Crystal  System  Method  Isotropic ¹⁴N hfcc [MHz]  ¹⁴N anisotropic hyperfine constant b (A∥ = a + 2b) [MHz]  Spin-up minus spin-down electron count in the atom's Voronoi cell [electrons]
wurtzite AlN  complex formed by Al-site Y and Al-site Sc, charge -1, spin 1/2, about C1 symmetry, nucleus: N with 4 Al at 1.87 to 1.93 Å, 3.62 Å from the atom with the most spin  PBEsol on HSE06 geometries  18.3  0.66  0.032